Computed values

compound & case & theory & remark & projectile depth at 22.7 fs [angstrom] & projectile depth at 29.2 fs [angstrom] & projectile depth at 90.4 fs [angstrom] & projectile depth at 213.7 fs [angstrom] & projectile depth at 301.7 fs [angstrom] & projectile depth at 353 fs [angstrom] \\
\hline
clean Cu(111) surface & one impact of a neutral 50 eV Ar atom, 0° off normal, aimed 0.1 Å from the center of the most open top-layer hollow, initial line of flight 1.36 and 1.47 Å from two top Cu atoms, T_sub = 0 K, depth w.r.t. the uppermost host atom (+ below, − above) & r²SCAN molecular dynamics & one trajectory, not a mean & -0.49 & 0.14 & 1.72 & 0.06 & -2.52 & -4.46 \\